Simulation summary

* DB_In (back bonds to 2 As + 1 O) near the HfO2/InAs interface on the In-terminated (001) face of InAs, 0.3 Å into the InAs from interface 1, the upper cation-terminated (001) face of InAs against HfO2, total charge 0, reaction: In• + HCl → In-Cl + H: r²SCAN+rVV10 (remark: one path at one site in one model; the released atom ends up bonded, not free; not checked against measurements) relative energy of the transition state (zero: separated neutral dangling bond and HCl gas molecule) 0.41 eV